Calculated properties

GGA-PBEsol run on ordered In0.75Ga0.25P0.25As0.75(010) (Cm, No. 8), 8.4 Å thick finished: electron affinity (EA) = 3.98 eV
SCAN run on barium strontium sulfide Ba2SrS3 (P-3m1, No. 164), (10-10) surface plane, 15.2 Å thick finished: electron affinity (EA) = 2.06 eV
HISS run on cesium indium bromide CsInBr3 (P-1, No. 2), (010) surface plane, 15.0 Å thick finished: electron affinity (EA) = 2.59 eV
TM run on barium palladium oxide BaPdO3 (P6_3mc, No. 186), (10-10) surface plane, 19.6 Å thick finished: electron affinity (EA) = 2.32 eV
GGA-PBEsol run on SrZnAsF (P4/nmm), (100) surface, 6.1 Å film finished: electron affinity (EA) = 3.01 eV
GGA-PBEsol run on ordered Mg0.8Zn0.2Se(11-20) (R3m, No. 160), 6.2 Å thick finished: electron affinity (EA) = 3.44 eV
HISS run on indium phosphide InP, (100) slab, t ≈ 14 Å, outermost P atoms replaced with N finished: electron affinity (EA) = 4.32 eV
HSE06+D3(BJ) run on WMo2S3Te3 (Cm), sheet, 1 layer (remark: doubtful) finished: electron affinity (EA) = 4.70 eV
DFT-LDA run on scandium silver telluride ScAgTe2 (R3m, No. 160), (11-20) surface plane, 4.2 Å thick finished: electron affinity (EA) = 4.32 eV
r²SCAN run on ordered In0.25Al0.75As0.5Sb0.5(11-20) (P3m1, No. 156), 10.6 Å thick finished: electron affinity (EA) = 3.83 eV
rVV10 run on MoSeTe (Pnnm, No. 58), isolated sheet, number of layers: 2 finished: electron affinity (EA) = 4.04 eV
r²SCAN run on intermetallic Sr3Bi2(11-20) (P-3m1, No. 164), 14.1 Å thick finished: electron affinity (EA) = 2.87 eV
GGA-PBEsol run on Cs2In2As2O(010) (C2/m, No. 12), 4.3 Å thick finished: electron affinity (EA) = 1.92 eV
HISS run on beryllium cadmium selenide BeCdSe2 (Pmn2_1, No. 31), (100) surface plane, 9.7 Å thick finished: electron affinity (EA) = 3.33 eV
TASK run on sodium tantalum nitride NaTaN2 (I-42d, No. 122), (110) surface plane, 7.5 Å thick finished: electron affinity (EA) = 1.16 eV
r²SCAN run on barium indium telluride BaIn2Te4 (P4/nbm, No. 125), (101) surface plane, 13.6 Å thick finished: electron affinity (EA) = 4.09 eV
r²SCAN run on K2HOCl(010) (P2_1/m, No. 11), 8.3 Å thick finished: electron affinity (EA) = 0.84 eV
AM05 run on In4GaP4As (Imm2), (010) surface, 4.1 Å film finished: electron affinity (EA) = 3.71 eV
r2SCAN+D3(BJ)-ATM run on Sn2GeS2Se4 (C2/m, No. 12), isolated sheet, number of layers: 1 finished: electron affinity (EA) = 5.46 eV
HSE12s run on iron bismuth tin oxide FeBi2SnO6 (P2_1/c, No. 14), (010) surface plane, 12.0 Å thick finished: electron affinity (EA) = 2.87 eV
r²SCAN run on SrInAlTe4 (P4/nbm), (100) surface, 12.4 Å film finished: electron affinity (EA) = 4.26 eV
r2SCAN+rVV10 run on HgPH3 (P2_1/m, No. 11), isolated sheet, number of layers: 1 finished: electron affinity (EA) = 2.87 eV
HSEsol run on Ga3NP2 (I-4m2), (100) surface, 3.6 Å film finished: electron affinity (EA) = 3.66 eV
HISS run on SrWGaO5 (C2/c), (010) surface, 9.1 Å film finished: electron affinity (EA) = 3.29 eV
HSE run on actinium copper oxide Ac2Cu2O5 (C2/m, No. 12), (110) surface plane, 7.8 Å thick finished: electron affinity (EA) = 2.21 eV
r2SCAN+rVV10 run on LiSO3F (C2/m, No. 12), isolated sheet, number of layers: 2 finished: electron affinity (EA) = 1.50 eV
PBEsol+D3 run on sodium silver carbide NaAgC2 (P4/mmm, No. 123), (110) surface plane, 10.5 Å thick finished: electron affinity (EA) = 3.71 eV
HISS run on InSbSe (Pm, No. 6), isolated sheet, number of layers: 2 (remark: doubtful) finished: electron affinity (EA) = 3.54 eV
r²SCAN run on TlHClBr(010) (Cm, No. 8), 7.5 Å thick finished: electron affinity (EA) = 2.58 eV
HSE run on lanthanum titanium oxide La2Ti2O7 (C2/m, No. 12), (110) surface plane, 17.3 Å thick finished: electron affinity (EA) = 1.66 eV
r2SCAN+D3(BJ) run on tetragonal H4NI, isolated sheet, number of layers: 2 finished: electron affinity (EA) = 2.40 eV
r²SCAN run on V3PO7, (11-20) slab, thickness ≈ 8 Å, indices referred to the ordered cell, Ti substituted for the outermost V finished: electron affinity (EA) = 5.52 eV